Calculated properties

r²SCAN predicts that a Zn atom (bonded to 3 O; to 4 O without the defect; 2.26 Å from the defect) at an O vacancy (charge 0; the missing O was bonded to 1 In and 3 Zn; nearest metals Zn at 1.6 Å, In at 1.6 Å, Zn at 2.3 Å, Zn at 3.0 Å and Zn at 3.1 Å) in underdense amorphous InGaZnO4 of density 4.75 g/cm³ (remark: not checked against measurements; a learned potential made the glass; includes a lasting rearrangement of the glass; with the core hole its sign may differ) has an initial-state zinc 1s core-electron binding energy minus its mean value in the film without defects of 1.05 eV and an initial-state Zn 1s core-level binding energy shift relative to the same atom in the defect-free structure of 0.83 eV.